First-principles data

| crystal | space group | system | functional | result |
|---|---|---|---|---|
| FrKNaBi | P-3m1 | on the lattice of FrKNaSb | hybrid DFT (HSE06) | theoretical smallest direct gap 0.290 eV; shear modulus (Hill average) 7.01 GPa; Young's modulus (Hill average) 17.23 GPa; elastic constant C11 28.82 GPa; elastic constant C12 9.02 GPa; elastic constant C13 6.94 GPa |
| SNAS (Sr3Al3Si2NbO14) | - | - | optB88-vdW | theoretical smallest direct gap 3.987 eV |
| Na2K2PoS | P4/nmm, #129 | - | hybrid DFT (HSE06) | theoretical smallest direct gap 2.101 eV |
| α-ruthenocene (C10H10Ru) | - | [100]–[001] shear strain: +3% | r²SCAN50 | theoretical smallest direct gap 8.436 eV |
| LiN3 | R-3m, #166 | - | evGW0@r²SCAN | theoretical smallest direct gap 7.985 eV |
| C4H8I4Sn | P-42_1c, #114 | at 3 GPa | DD-RSH-CAM | theoretical smallest direct gap 5.096 eV |
| Ba2AsBr | R-3m | - | rSCAN | theoretical smallest direct gap 1.423 eV |
| Ga2B2P3Sb | R3m | +4.5% biaxial strain in the (0001) plane, other dimensions held | TPSSh | theoretical smallest direct gap 0.787 eV |